Simulation summary

crystal; symmetry; system; functional; remark; result
tetragonal SrTiO3; I4/mcm; Au on Ti's site, charge -2, spin 1/2, about C1 symmetry, nucleus: Ti with 6 O at 1.84 to 2.07 Å, 3.87 Å from the atom with the most spin; HSE06; "not checked against measurements; this charge is never the stable one; some of the distortion may be the host's own"; "⁴⁷Ti quadrupolar coupling constant -27.7 MHz; nuclear quadrupole coupling asymmetry η 0.11"
AlN; -; Li at the Al position neighboring Ti at the Al position, charge -2, spin 1/2, about Cs symmetry, nucleus: Ti with 4 N at 1.86 to 2.16 Å, part of the defect and with the most spin; DD-PBE0 on HSE06 geometries; not checked against measurements; ⁴⁷Ti quadrupolar coupling constant 26.1 MHz
monoclinic HfO2; -; In at the Hf position neighboring Ti at the Hf position, charge 0, spin 1/2, about C1 symmetry, nucleus: Ti with 7 O at 1.89 to 2.27 Å, part of the defect, 2.05 Å from the atom with the most spin; HSE06; "not checked against measurements; a lower, rearranged state exists"; "⁴⁷Ti quadrupolar coupling constant 11.6 MHz; nuclear quadrupole coupling asymmetry η 0.64"
rutile TiO2; P42/mnm; Cr on Ti's site, charge 0, spin 1, about C2 symmetry, nucleus: Ti with 6 O at 1.85 to 2.09 Å, 3.55 Å from the atom with the most spin, mean of 2 alike; PBEsol on HSE06 geometries; not checked against measurements; ⁴⁷Ti quadrupolar coupling constant -20.5 MHz